First-principles data

We ran HSEsol on spinel ZnIn$_2$O$_4$ and found that its volume per atom is 12.4 Å³ per atom.

We ran r2SCAN on HfPt$_4$ in No. 123 and found that its volume per atom is 15.9 Å³ per atom.

We ran r2SCAN+U on Al4V2O9 in P-3c1 and found that its volume per atom is 9.1 Å³ per atom.

We ran r2SCAN+rVV10 on InSbSe in No. 12 and found that its volume per atom is 28.4 Å³ per atom.